Calculated properties

tetrathallium mercury hexaiodide (Tl4HgI6) in P4/mnc; r²SCAN+rVV10; principal component of the electric field gradient at the thallium site: 3.98 ×10²¹ V/m²; thallium electric field gradient (EFG) asymmetry parameter: 0.45
UH12C8O6 in P-1; r²SCAN+rVV10; E_form: -0.83 eV per atom